Simulation summary

At the r2SCAN level, Ni<sub>2</sub>Te<sub>3</sub> in R-3c shows a mean Bader basin volume (Ni) of 12.8 Å³ and a mean Bader basin volume (Te) of 27.5 Å³.
According to r2SCAN, PaCuLiS<sub>3</sub> in P2<sub>1</sub>/m has a band centre from the valence band top (filled shells, S 3p) of -4.09 eV.
At the r²SCAN+rVV10 level, CuVO<sub>7</sub>Se<sub>2</sub> in P2<sub>1</sub>/c shows a hole density of states mass of 19 m_e, an effective density of valence states at 300 K of 2.1e+21 per cm³ and a distance to the next valence band of its spin of 0.00 eV.
According to r²SCAN+U, Mn(SO4)F in P-1 has a hole mass (at 28° from [111]) of 3.1 m_e, a hole mass (at 9° from c) of 5.3 m_e and a hole mass (at 14° from [1−10]) of 14 m_e.
According to r²SCAN+U+rVV10, Mn2I3Br in P3m1 has an electron mass (in the ab plane) of 0.83 m_e.
At the r2SCAN level, Ga<sub>3</sub>OsSc<sub>4</sub> in P4/mmm shows a plasma frequency of 3.34 eV, a rms Fermi velocity of 4.92 ×10⁵ m/s, a resistivity times mean free path of 25.3 ×10⁻¹⁶ Ω m², a lowest plasma frequency of 3.18 eV, a highest plasma frequency of 3.42 eV and a resistivity times mean free path along best axis of 23.8 ×10⁻¹⁶ Ω m².
At the r2SCAN level, IrPd2Al4 in Cmmm shows a mean Bader charge (Ir) of -3.46 e, a mean Bader charge (Pd) of -2.14 e and a mean Bader charge (Al) of 1.93 e.
According to r2SCAN, Sc<sub>5</sub>P<sub>2</sub> in P-1 has an elastic constant (C44) of 68.9 GPa, an elastic constant (C55) of 24.4 GPa, an elastic constant (C66) of 57.3 GPa, an elastic constant (C14) of -2.1 GPa, an elastic constant (C15) of 8.4 GPa and an elastic constant (C16) of -6.5 GPa.
At the r2SCAN level, ZnBF<sub>5</sub> in C2/c shows a bulk modulus of 33 GPa.
According to r2SCAN, Ga<sub>2</sub>Pd<sub>3</sub> in I4/mmm has an interband ε2 (0.5 eV) of 34, an interband ε2 (0.75 eV) of 15, an interband ε2 (1 eV) of 14, an interband ε2 (1.25 eV) of 11, an interband ε2 (1.5 eV) of 8.7 and an interband ε2 (2 eV) of 6.5.
According to r2SCAN, Sn<sub>4</sub>PdIr in P4/mmm has a states at Fermi level with spin-orbit coupling of 0.31 per eV per atom.
According to r²SCAN with spin–orbit coupling, ordered Cd<sub>0.5</sub>Zn<sub>0.5</sub>Se in Pmn2<sub>1</sub> has a valence split off energy of 0.36 eV, a valence spin splitting of 0.00 meV, a valence spin splitting coefficient α of 0.11 eV Å and a conduction spin splitting of 0.00 meV.
According to r2SCAN, SnPt<sub>3</sub>Sr<sub>3</sub> in Cmcm has a unscreened plasma energy of free electrons of 3.17 eV, a least unscreened plasma energy over polarisations of 1.90 eV, a lowest plasmon of 11.13 eV, a plasmonic quality −ε1/ε2 at 633 nm of 0.08, a sunlight absorbed by an opaque piece of 47 % and a daylight through a 10 nm film of 41 %.
At the r2SCAN level, Na5UO6 in C2/m shows a volume of 13 Å³/atom.
According to r2SCAN, Al<sub>5</sub>IrNiSr in Imm2 has a formation energy of -0.6 eV/atom.
At the r²SCAN+rVV10 level, C<sub>12</sub>H<sub>12</sub>FNO<sub>3</sub> in P-1 shows a volume of 9 Å³/atom.
At the r²SCAN+rVV10 level, NbZr<sub>2</sub>S<sub>6</sub> in C2/m shows a mean Bader basin volume (Zr) of 12.2 Å³, a mean Bader basin volume (Nb) of 12.4 Å³ and a mean Bader basin volume (S) of 26.3 Å³.
At the r²SCAN+rVV10 level, LiBrO<sub>4</sub>·3H<sub>2</sub>O in P6<sub>3</sub>mc shows an elastic constant (C11) of 63.6 GPa, an elastic constant (C12) of 24.4 GPa, an elastic constant (C13) of 12.1 GPa, an elastic constant (C33) of 35.1 GPa and an elastic constant (C44) of 12.0 GPa.
At the r²SCAN+U level, TiCuF<sub>6</sub> in I4/mmm shows a magnetic moment of 0.0 μB/atom.
At the r2SCAN level, Sn<sub>2</sub>Ga<sub>3</sub>RuY<sub>3</sub> in P-62m shows a resistivity times mean free path along worst axis of 77.0 ×10⁻¹⁶ Ω m².
According to r²SCAN+U shifted to the HSE06 gap, VSb<sub>3</sub>P<sub>4</sub>O<sub>16</sub> in Pm has a calculated onset above band gap of 1.23 eV, an onset of direct absorption at 10 per μm of 4.67 eV, a direct absorption at 589 nm of 0.00 per μm and an efficiency of an ideal solar cell 0.5 μm thick by direct absorption of 2.3 %.
At the r2SCAN level, BaVN3 in Cmcm shows a mean Bader basin volume (Ba) of 25.0 Å³, a mean Bader basin volume (V) of 8.6 Å³ and a mean Bader basin volume (N) of 14.8 Å³.
At the r2SCAN level, Co<sub>25</sub>Si<sub>9</sub> in P-3 shows a magnetisation of 0.94 T and a spin polarisation at Fermi level of -45 %.
At the r2SCAN level, Am<sub>5</sub>CeN<sub>6</sub> in C2/m shows an electrons per atom (filled shells, Ce 5d) of 1.6, a band centre from the Fermi level (filled shells, Ce 5d) of -2.77 eV, an electrons per atom (filled shells, Ce 4f) of 0.9, a band centre from the Fermi level (filled shells, Ce 4f) of -1.42 eV, an electrons per atom (filled shells, Am 6d) of 1.4 and a band centre from the Fermi level (filled shells, Am 6d) of -2.63 eV.